First-principles data

VASP (PBE, k-mesh) predicts that the OV⁰ defect in cubic SiC with one carbon atom in a back position at a strain of (+2, +2, −2)% has a zero-phonon line of 0.8204 eV, a Huang-Rhys factor S of 1.48 and a radiative lifetime of 149 ns.
Our DFT code (HSE06) gives hBN with C on B(-1,0) B(0,0) N(-1,-1) N(1,1) at (+2, 0)% strain a zero-phonon line of 1.962 eV, a Huang-Rhys factor S of 3.41, a Stark dipole of 15.0 D and a triplet above the ground state of 1.35 eV.
Our DFT code (r²SCAN) gives the +1 charge state of ClV in 3C-SiC strained by (−0.28, −0.28, +0.14)% a zero-phonon line of 1.122 eV, a Huang-Rhys factor S of 3.77 and a Stark dipole along z of -2.68 D.
ΔSCF r²SCAN predicts that a negatively charged NV defect in diamond subjected to a strain ε = (−0.4%, −0.4%, 0%) has a zero-phonon line of 1.904 eV.